Simulation summary

Ag2Na4BrCl5 (#65) / HSE06 (remark: doubtful: it includes the strain energy of another functional's geometry) / energy relative to the composition-weighted average of Na2AgCl3 and Na2AgBr3 in their I4/mmm forms -3.846 meV per atom